First-principles data

Calculations on a (110) film of MgO (about 14 Å thick, with Ni for the outermost Mg) with DFT-PBE yield a D(E) averaged from about 0.2 eV below to about 0.2 eV above E_F of 0.199 states/eV per atom, a spin polarization near the Fermi level of -97.04 % and a maximum local spin moment of 1.500 Bohr magnetons.
With DFT-PBE, we obtain for CuIn₂ (space group C2/m) a D(E) averaged from about 0.2 eV below to about 0.2 eV above E_F of 0.355 states/eV per atom and an average v_F of 10.81 10⁵ m/s.
With DFT (LDA), we obtain for MoSi2-type Cr₂Al a D(E) averaged from about 0.2 eV below to about 0.2 eV above E_F of 0.896 states/eV per atom and an average v_F of 2.585 10⁵ m/s.
With LDA (VWN), we obtain for the copper(110) surface (7.6 Å film) (remark: doubtful) a D(E) averaged from about 0.2 eV below to about 0.2 eV above E_F of 0.385 states/eV per atom.
Calculations on the TaNbN(100) surface (space group P4/nmm) (6.2 Å film) with DFT-PBEsol yield a D(E) averaged from about 0.2 eV below to about 0.2 eV above E_F of 0.809 states/eV per atom.
Calculations on HfSnSe₂Te₂ (space group Pm) with r2SCAN+D3(BJ) yield a D(E) averaged from about 0.2 eV below to about 0.2 eV above E_F of 0.182 states/eV per atom.
Calculations on a slab model of the (110) surface of Au₂Al (about 9 Å thick) with DFT-PBEsol (remark: doubtful) yield a D(E) averaged from about 0.2 eV below to about 0.2 eV above E_F of 0.253 states/eV per atom.
With DFT-PBE, we obtain for the palladium(111) surface (13.4 Å film) a D(E) averaged from about 0.2 eV below to about 0.2 eV above E_F of 2.174 states/eV per atom.